## CuK2N6O12Pb (Fmmm), neutral point defect V_N, 44-atom host supercell
r2SCAN results
net spin magnetisation per cell: 3 Bohr magnetons

## AgS2 (Pa-3), neutral S vacancy, 24-atom cell
HSE06 results
density of electronic states g(E) within roughly 0.4 eV on either side of the Fermi level: 0.378 states/eV per atom

## ordered HfS1.5Te0.5 (C2/m)
r2SCAN+D3(BJ) results
average volume per atom: 25 A^3/atom

## BRh6Ti2 (111) (Fm-3m), d_slab = 18.0 Å
BLYP results
E_vac − E_F: 4.6 eV